DFT results

Q: What does VASP (PBEsol) give for Si with 5% Ge, doped with 10^16.1 cm⁻³ In, grown at 580 °C (remark: an upper limit)?
A: The log10 of the compensating charge per cm³ is 12.